Calculated properties

compound  system  functional  mean bond length from Ge to the ligand's phenolic O [Å]  mean bond length from Ge to hydroxide [Å]  number of hydrogen bonds donated to the outer waters  number of hydrogen bonds accepted from the outer waters
[Ge(C₉H₆NO)(OH)₅]²⁻ anion in water  octahedral, singlet, ligand bound by 1 phenolic O; ligand, in any protonation state: 8-hydroxyquinolinate  B3LYP-D4/C-PCM with 12 explicit outer waters  1.991  1.905  2  10